DFT results

Within binary-encounter-Bethe (BEB) theory on Hartree-Fock orbitals with an ωB97M-V threshold, gaseous SbOCl (name: chlorooxoantimony) (remark: not checked against measurements) is found to have a total electron-impact ionization cross section at 12 eV of 0.223 Å², a total electron-impact ionization cross section at 15 eV of 1.21 Å², a total electron-impact ionization cross section at 20 eV of 3.23 Å², a total electron-impact ionization cross section at 30 eV of 5.91 Å², a total electron-impact ionization cross section at 50 eV of 8.04 Å² and a total electron-impact ionization cross section at 70 eV of 8.46 Å².
the gas-phase reaction HN(CH3)2 → CH3NHCH2 + H was studied in ωB97M-V//PBE0-D3(BJ) (remark: not checked against measurements), where its reaction enthalpy at 298 K equals 381.6 kJ/mol.
the aqueous cleavage of the Si-Si bond of SiH(OH)-SiH2 in the ring SiH(OH)(SiH2)4 (a cluster model of amorphous silicon) by OH⁻ (extra explicit H2O: 3, etchant: 1 mol/L, pathway: direct, no adduct) was studied in r2SCAN-D4/SMD//B3LYP-D4 (remark: this method missed its lab check; a lower path may exist), where its Gibbs energy barrier at 25 °C (largest rise from the reactants or any minimum reached first) equals 74.8 kJ/mol and its log10 of the Eyring rate per bond in s⁻¹ (25 °C, 1 mol/L of etchant) equals -0.3.
Within r²SCAN, a W-for-Si substitution (W_{Si}) in 4H-SiC (#186) (4H structure, k site of the Si sublattice, defect charge +2) is found to have an on-site force constant of W (softest direction) of 34.7 eV/Å², an on-site force constant of W (intermediate direction) of 40.9 eV/Å² and an on-site force constant of W (stiffest direction) of 40.9 eV/Å².
Within HISS, an Ir-for-Si substitution (Ir_{Si}) in beta-Si₃N₄ (net magnetization 1 μB (q = 0), 2 μB (q = -1)) (remark: the spin is unsure; such barriers missed their lab check, and real ones can be far lower) is found to have a Marcus capture barrier (electron capture at charge 0) of 2.30 eV and a Marcus capture barrier (hole capture at charge -1) of 1.62 eV.
monoclinic ZrO₂ (P21/c) alloyed with Gd and Nb at 12.5% and 12.5% of the metal sites, respectively (σ = 0, single SQS configuration, Zr₂₄Gd₄Nb₄O₆₄) was studied in PBEsol (remark: not checked against measurements), where its shortest edge of the pseudocubic cell equals 5.145 Å, its middle edge of the pseudocubic cell equals 5.240 Å and its longest edge of the pseudocubic cell equals 5.307 Å.
Within PW6B95-D3(BJ)//ωB97X-D3(BJ), the gas-phase protolysis Rh(acac)(cod) + N2H4 → Rh(NH2NH)(cod) + Hacac (Hacac: acetylacetone (enol), acac: acetylacetonate, cod: 1,5-cyclooctadiene) (remark: the same calculation in ωB97M-V missed its lab check on transition metals' reaction enthalpies) is found to have a reaction enthalpy at 298 K of 98.0 kJ/mol.
Within LDA, wurtzite GaN alloyed with Gd at 33.3% of the cation sites ((0001) film, in-plane biaxial strain +3%, a single quasi-random Ga₃₂Gd₁₆N₄₈ configuration) (remark: not checked against measurements) is found to have an electromechanical coupling kt² of 13.0 %.
Within TASK on r2SCAN geometries, the (111) CTB in GaAs (#216) (ortho-twin, one boundary per 36 Å) (remark: not checked against measurements; a shift away from the gap comes only from the repetition) is found to have a computed band gap narrowing of 0.002 eV, a valence band edge relative to the perfect crystal's of 0.010 eV and a conduction band edge relative to the perfect crystal's of 0.008 eV.
the reaction Rh(EtCp)(chd)* + O* → Rh(EtCp)* + cyclo[CH(O)CH2CH2CHCHCH]* on Rh(111) (chd: 1,3-cyclohexadiene) was studied in RPBE//rev-vdW-DF2 (remark: this method puts whole depositions too far uphill), where its reaction energy (each species adsorbed separately) equals -1.27 eV.
Within non-spin-polarized r2SCAN+rVV10//rev-vdW-DF2, the reaction SiClI2* → SiI2* + Cl* on CoSi(100) (remark: the same calculation in rev-vdW-DF2 missed its lab check; these minima needn't be the lowest) is found to have a forward barrier from the local minimum just before the transition state of 0.207 eV and a reverse barrier from the local minimum just after the transition state of 0.346 eV.
the 180° domain wall on (010) in polar orthorhombic (Pca21) HfO2 (with the tetragonal pattern kept and the polar layers shifted by half a cell, strained across the polar axis by -1.5% along a and 0% along b) was studied in PBEsol (remark: not checked against measurements), where its wall energy equals 370 mJ/m², its barrier for the whole wall to move one step (with oxygen staying in its cation tetrahedron) equals 121.4 mJ/m² and its change in polarization across the wall (with oxygen staying in its cation tetrahedron) equals 113.1 μC/cm².
Within r2SCAN with HSE06 band edges, a Ru interstitial defect (Ruᵢ) in CuAu-I Ga₀.₅Al₀.₅As (ordered alloy) (remark: a lower state may be missing; less sure for a partly filled d or f shell; a charge may not be stable) is found to have a transition level above valence band (0/-2) of 1.85 eV and a transition level below conduction band (0/-2) of 0.00 eV.
Within r2SCAN+rVV10, the 8-cation-layer CeO₂(111) slab (fluorite, Fm-3m) in vacuum (clean surface) (remark: this method missed its lab check) is found to have a change from the bulk in the spacing between cation layers 1 and 2 (counted from the surface, mean of both faces) of -0.7 %, a change from the bulk in the spacing between cation layers 2 and 3 (counted from the surface, mean of both faces) of 0.1 %, a change from the bulk in the spacing between cation layers 3 and 4 (counted from the surface, mean of both faces) of 0.1 % and a change from the bulk in the spacing between cation layers 4 and 5 (counted from the surface, mean of both faces) of 0.1 %.
An O atom (bonded to 1 In, 1 Ga and 1 Zn; 3.83 Å from the defect) (the higher in coupling of 2 such) at an O vacancy (charge +2; the missing O was bonded to 2 In and 1 Zn; nearest metals Zn at 2.0 Å, In at 2.5 Å, In at 2.6 Å, Zn at 2.8 Å and Zn at 3.0 Å) in amorphous InGaZnO₄ quenched at 270 K/ps was studied in r²SCAN (remark: such values missed their lab check; a learned potential made the glass; includes a lasting rearrangement of the glass), where its quadrupole coupling C_Q of ¹⁷O equals 5.02 MHz and its field-gradient asymmetry η equals 0.56.
the gas-phase dissociation Ge(SiMe3)Cl3⁻ → GeCl3 + SiMe3⁻ was studied in ωB97M-V//ωB97X-D3(BJ) (remark: not checked against measurements), where its dissociation energy at 0 K equals 3.72 eV.
gaseous Zr(SiCl3)Cl2 (name: dichloro(trichlorosilyl)zirconium) was studied in ωB97M-V//ωB97X-D3(BJ) (remark: not checked against measurements), where its adiabatic ionization energy (the cation is rearranged) equals 6.96 eV.
An H atom (neighbours Ga at 1.64 Å (which has 4 O), Zn at 2.02 Å (3 O); nearest O at 2.68 and 2.77 Å) at an O vacancy holding one H (charge 0; as H on metal; the missing O was bonded to 2 Ga and 1 Zn; nearest metals Ga at 1.7 Å, Zn at 2.0 Å, Ga at 2.8 Å, Ga at 3.3 Å and Ga at 3.3 Å) in In-Ga-Zn oxide (amorphous, 1:3:2 metal atomic ratio) was studied in LAK on r2SCAN geometries (remark: a learned potential made the glass; it may ionize in a larger cell; this form is never the stable one in HSE06), where its net s spin on the atom (in its PAW sphere) equals 0.002 electrons.
vacancy-compensated Cr-doped ZrO₂ (monoclinic, P21/c) with 12.5% Cr on cation sites and 3.12% vacancies on O sites (σ = 0, single SQS configuration, Zr₂₈Cr₄O₆₂) was studied in HSE06 on r2SCAN+rVV10 geometries (remark: not checked against measurements), where its computed band gap (counting any defect levels) equals 3.87 eV.
Within r²SCAN, the 30° Shockley partial dislocation in BP (#216) (Burgers vector 1/6⟨112⟩, line along ⟨110⟩, glide plane (111), core structure: glide set, with its core atoms paired along the line, dipole array with cores 15 Å apart) (remark: not checked against measurements) is found to have a shortest B-P bond (at the P core) of 1.90 Å, a longest B-P bond (at the P core) of 2.08 Å and a P-P bond length (at the P core) of 2.35 Å.
The Mo solute atom at the (0001) surface of Ru (#194) (A step (close-packed, square microfacet) of the unreconstructed stepped (011̄9) surface, 10.5 Å mean terrace width, A/B steps alternating, 1 Mo every 8.1 Å along the step) was studied in RPBE on rescaled PBEsol geometries (remark: not checked against measurements), where its binding energy to the step (from its best terrace site to its best step site, positive if it gathers at steps) equals 0.17 eV, its change in the step energy per length (on moving the Mo from the terrace to the step) equals -20 meV/Å, its log10 of the ratio of its best step site's occupancy to its best terrace site's (dilute Boltzmann estimate at 25 °C) equals 2.8, its log10 of the ratio of its best step site's occupancy to its best terrace site's (dilute Boltzmann estimate at 200 °C) equals 1.8 and its log10 of the ratio of its best step site's occupancy to its best terrace site's (dilute Boltzmann estimate at 400 °C) equals 1.2.
NbS (P-6m2) was studied in LAK (remark: not checked against measurements), where its product ρλ of resistivity and mean free path (constant mean free path, along a) equals 9.60 ×10⁻¹⁶ Ω m², its product ρλ of resistivity and mean free path (constant mean free path, along c) equals 6.34 ×10⁻¹⁶ Ω m² and its product ρλ of resistivity and mean free path (constant mean free path, averaged over directions) equals 8.20 ×10⁻¹⁶ Ω m².
the gas-phase dissociative electron attachment e⁻ + SiF3(Me-amd) → SiF3⁻ + Me-amd (Me-amd: N,N'-dimethylacetamidinato) was studied in r2SCAN-D4//ωB97X-D3(BJ) (remark: not checked against measurements), where its thermochemical threshold energy at 0 K equals 2.25 eV.
Within LAK with a full core hole on r2SCAN geometries, an O atom (neighbours Ga at 1.90 Å (which has 3 O), Ga at 1.90 Å (4 O), Zn at 2.01 Å (4 O); 2.37 Å from the defect) at an O vacancy (charge 0; the missing O was bonded to 1 Ga and 3 Zn; nearest metals Zn at 2.1 Å, Zn at 2.1 Å, Zn at 2.5 Å, Ga at 2.6 Å and Ga at 3.1 Å) in In-Ga-Zn oxide (amorphous, 1:3:6 metal atomic ratio) (spectrum broadened by 1 eV, photon energies calibrated using the experimental ZnO peak) (remark: not checked against measurements; a learned potential made the glass) is found to have a peak cross-section of the O K-edge absorption (1st of 3 peaks) of 1.19 Mb, a peak cross-section of the O K-edge absorption (2nd of 3 peaks) of 0.44 Mb and a peak cross-section of the O K-edge absorption (3rd of 3 peaks) of 0.46 Mb.